{"compound": "Cd3Zn3Se2Te4", "space_group": "P3m1, No. 156", "system": "neutral Te vacancy (site 3 of 4), cell size N_atoms = 36", "method": "GGA-PBEsol", "average outward movement of the atoms coordinating the defect site [Å]": -0.101, "largest host-atom relaxation distance [Å]": 0.959}
{"compound": "CaMn2Te3", "space_group": "P-3m1, No. 164", "system": "neutral Ca vacancy, cell size N_atoms = 24", "method": "GGA-PBEsol", "remark": "not the ground state", "average outward movement of the atoms coordinating the defect site [Å]": 0.032, "largest host-atom relaxation distance [Å]": 0.071}
{"compound": "MgYAuPb", "space_group": "I-4m2, No. 119", "system": "neutral Mg-on-Pb antisite, -1% biaxial strain in the (001) plane, 32-atom supercell", "method": "GGA-PBE", "average outward movement of the atoms coordinating the defect site [Å]": -0.007, "largest host-atom relaxation distance [Å]": 0.295}
{"compound": "SnSi4C3Ge2", "space_group": "P3m1", "system": "neutral Si-on-Ge antisite (3-fold site), 30-atom cell", "method": "r²SCAN", "average outward movement of the atoms coordinating the defect site [Å]": -0.025, "largest host-atom relaxation distance [Å]": 0.035}
{"compound": "YScN2", "space_group": "P3m1, No. 156", "system": "neutral N vacancy (site 1 of 6), cell size N_atoms = 36", "method": "GGA-PBEsol", "average outward movement of the atoms coordinating the defect site [Å]": 0.112, "largest host-atom relaxation distance [Å]": 0.143}
{"compound": "GeSiCSn", "space_group": "Pmn21", "system": "neutral Sn vacancy, 32-atom cell", "method": "GGA-PBEsol", "remark": "doubtful: the result may have an error that comes from the set-up or the analysis", "average outward movement of the atoms coordinating the defect site [Å]": 0.315}
{"compound": "ordered GaP0.5As0.5", "space_group": "F-43m, No. 216", "system": "neutral P-on-Ga antisite (next to 2 As and 2 P), cell size N_atoms = 32", "method": "GGA-PBEsol", "average outward movement of the atoms coordinating the defect site [Å]": -0.004, "largest host-atom relaxation distance [Å]": 0.068}
{"compound": "L12 LuPd3", "system": "neutral Lu vacancy, cell size N_atoms = 32", "method": "r²SCAN", "average outward movement of the atoms coordinating the defect site [Å]": -0.045, "largest host-atom relaxation distance [Å]": 0.045}
{"compound": "Ti4Mo4C5", "space_group": "Cm", "system": "neutral Ti vacancy (site 1 of 3), 26-atom cell", "method": "GGA-PBE", "average outward movement of the atoms coordinating the defect site [Å]": -0.026, "largest host-atom relaxation distance [Å]": 0.100}
{"compound": "NaPd3O4", "space_group": "Pm-3n", "system": "neutral Pd vacancy, 32-atom cell", "method": "r²SCAN", "average outward movement of the atoms coordinating the defect site [Å]": 0.053, "largest host-atom relaxation distance [Å]": 0.095}
{"compound": "ScAlO3", "space_group": "C2/m, No. 12", "system": "neutral Al vacancy, cell size N_atoms = 30", "method": "GGA-PBE", "average outward movement of the atoms coordinating the defect site [Å]": 0.205, "largest host-atom relaxation distance [Å]": 0.313}
{"compound": "InGaNAs", "space_group": "P3m1, No. 156", "system": "neutral As vacancy, cell size N_atoms = 36", "method": "GGA-PBEsol", "average outward movement of the atoms coordinating the defect site [Å]": -0.176, "largest host-atom relaxation distance [Å]": 0.368}